DFT results

bcc tantalum, -1.5% biaxial strain in the (001) plane; PBEsol; resistivity times mean free path, ρλ (in the basal plane): 4.008 10⁻¹⁶ Ω m²; resistivity times mean free path, ρλ (along c): 4.270 10⁻¹⁶ Ω m²; energy relative to the unstrained cell: 6.351 meV/atom; mean in-plane stress, positive in tension: -4.035 GPa